Calculated properties

1. Zn4SrSi3 (P4/mmm, #123), Sr-site Ba (Ba_{Sr}), 1 out of 4: GGA-PBEsol DOS within ~0.4 eV of EF 0.224 states/eV per atom
2. Ta7VC8 (P-1), neutral Ta vacancy (site 4 of 4), 32-atom cell, from the pure elements: GGA-PBEsol ΔEf 4.95 eV